Calculated properties

compound	space group	theory	calculated density [g/cm^3]	energy above the convex hull of competing phases [meV atom⁻¹]	E_coh per atom [eV atom⁻¹]	total density of states (TDOS) at EF [per eV per atom]	expt.
rhombohedral TaBe3	R-3m	r2SCAN	8.32	-47	5.10	0.25	density 8.345 g/cm³ (X-ray density)